{"formula": "InP", "sg": "P4/nmm", "xc": "DFT (LDA)", "remark": "doubtful", "density of states at the Fermi energy [states/eV per atom]": 0.260}